SnSe2 (space group No. 227)
functional: r2SCAN+rVV10
mean phonon frequency (Sn): 130 cm-1
mean phonon frequency (Se): 141 cm-1

BiScIn2O6 (space group No. 146)
functional: r2SCAN
mean phonon frequency (Bi): 105 cm-1
mean phonon frequency (Sc): 267 cm-1
mean phonon frequency (In): 169 cm-1
mean phonon frequency (O): 384 cm-1